With PBEsol, we obtain for rhombohedral Ge7S2SeTe4 in R3m, #160 (-0.8% biaxial strain in the (0001) plane) a strain energy Es of 1.082 meV per atom and an average in-plane stress (tensile positive) of -0.876 GPa.